Computed values

Task: estimate the DFT-HSE06 result for Ce3 La1 N6 Sm2 (C2/m) (remark: 4f levels left out).
Answer: theoretical bandgap 0.00 eV